Calculations on an unsupported 4-cation-layer (111) slab cleaved from ferroelectric o-HfO2 (Pca21) (c as polar axis, positive polar surface functionalized with OH⁻ and negative one with H⁺, areal density 1 per 45 Å² each) with r²SCAN+rVV10 (remark: not checked against measurements) yield a mean cation Bader charge in cation layer 1 (counted from the polarization's positive face) of 2.65 e, a mean cation Bader charge in cation layer 2 (counted from the polarization's positive face) of 2.66 e, a mean cation Bader charge in cation layer 3 (counted from the polarization's positive face) of 2.67 e and a mean cation Bader charge in cation layer 4 (counted from the polarization's positive face) of 2.64 e. With r²SCAN+rVV10, we obtain for a freestanding (201)-oriented antipolar Pbca ZrO2 thin film with a thickness of 8 cation layers (indices in the a, b, c = 10.1, 5.3, 5.1 Å setting, adsorbate-free) (remark: not checked against measurements) a mean cation Bader charge in cation layer 1 (counted from the surface, mean of both faces) of 2.60 e, a mean cation Bader charge in cation layer 2 (counted from the surface, mean of both faces) of 2.66 e, a mean cation Bader charge in cation layer 3 (counted from the surface, mean of both faces) of 2.67 e and a mean cation Bader charge in cation layer 4 (counted from the surface, mean of both faces) of 2.68 e. Calculations on an unsupported 6-cation-layer Hf0.5Zr0.5O2 (110) slab cleaved from the tetragonal P42/nmc phase (indexed on a 3.6 × 3.6 × 5.2 Å cell, Hf and Zr in alternate planes, 1×2 cell, bare, held to its symmetry) with r²SCAN+rVV10 (remark: not checked against measurements; keeps its phase only while its symmetry is held) yield a mean cation Bader charge in cation layer 1 (counted from the surface, mean of both faces) of 2.59 e, a mean cation Bader charge in cation layer 2 (counted from the surface, mean of both faces) of 2.67 e and a mean cation Bader charge in cation layer 3 (counted from the surface, mean of both faces) of 2.68 e.